Computed values

Ga3SeS2 in C2/m, sheet, 1 layer | LDA | E_vac − E_VBM 6.12 eV